{"formula": "HgLi₂SnTe₄", "sg": "I4̄2m, #121", "xc": "PET-OMAD-S (machine-learned potential)", "heat of formation [eV/atom]": -0.45}
{"formula": "ZrOsSn", "sg": "P-62m", "xc": "r²SCAN", "heat of formation [eV/atom]": -0.29}
{"formula": "ordered RbNa₀.₅Li₀.₅Te", "sg": "P4̄m2, #115", "xc": "PBEsol", "heat of formation [eV/atom]": -1.01}
{"formula": "AuBS₂", "sg": "P2₁, #4", "xc": "PBEsol", "heat of formation [eV/atom]": -0.16}